First-principles data

compound  space group  method  remark  E_f [eV/atom]  lab value
Hf3SnSe8  P-3m1  rVV10  -  -1.0  -
As1 Ge1 La1 Ru2  No. 107  PET-OMat-S (machine-learned potential)  -  -0.7  -
B1 Ga1 Mo2  No. 194  r²SCAN+SOC  -  -0.3  -
Cd1 O1 Sr1 Te1  No. 186  PBEsol  -  -1.5  -
Cu4 S4 Se1 Si2 Te1  No. 8  r2SCAN  -  -0.5  -
Ta2W2Mo  I4mm  r²SCAN+rVV10  -  -0.1  -
platinum monoboride  No. 164  LAK  doubtful: it includes the strain energy of another functional's geometry  -0.2  -
B6 Hf2 Y1  No. 191  mBEEF  -  -0.8  -
Sc2 Y1  No. 166  optPBE-vdW  -  0.0  -
Al2 Ga2 N1 Sb3  No. 8  PET-OMat-S (machine-learned potential)  -  0.0  -
In1 S2 Y1  No. 160  HSE06  -  -1.5  -
Ni2 Sn1  No. 227  optB88-vdW  -  0.0  -
Cd1 Ge1 S4 Sn1 Zn1  No. 6  PBEsol  -  -0.5  -
Au4 B1 Cu2 Sc2  No. 139  HSE06  -  -0.3  -
Ca3MgPAsI2  Pm  HSE06  -  -1.4  -
Hg7 S2 Se2 Te3  No. 12  PBEsol  -  -0.1  -
Ba3 N2 S2 Sr2  No. 8  mBEEF  doubtful: it relaxed to a cell whose proportions differ from the given one's by over 8%  -1.3  -
MgCd2Zn3S6  P3m1  PBEsol+D3(BJ)  -  -0.8  -
N3 Ti2 Y1  No. 164  RPA@r²SCAN  -  -1.7  -
Al1 Ga1 Sc1  No. 139  HSE06  doubtful: it includes the strain energy of another functional's geometry  -0.6  -
Fe3 Zn1  No. 123  HSE06  -  0.0  -
Bi1 Cs2 La1 Se4  No. 10  PBEsol+D3(BJ)  -  -1.3  -
Ag1 Nb1 Ni1  No. 194  r2SCAN  -  0.2  -
Mg4 Ni1 Rh3  No. 166  r2SCAN  -  -0.4  -
Ge1 Na1 Sb1  No. 160  MS1  -  -0.2  -
Cs4TlF5  I4  LDA  doubtful: it includes the strain energy of another functional's geometry  -2.6  -
Ag3 Al2 La1  No. 191  LDA  -  -0.3  -
RbCsPdC2  P3m1  r2SCAN  -  -0.1  -
Ba2 Hf1 O6 Pt1  No. 225  WC  doubtful: it includes the strain energy of another functional's geometry  -2.5  -
Rb2NbF4  I4/mmm  HSE06  doubtful: it relaxed to a cell whose proportions differ from the given one's by over 8%  -2.3  -
Ag2 Ca1 S3 Se1 Si1  No. 1  PBEsol  -  -0.8  -
Sr3P2  C2/m  optPBE-vdW  -  -1.2  Sr3P2 (phase not stated): formation enthalpy = -1.3879 eV/atom (298 K)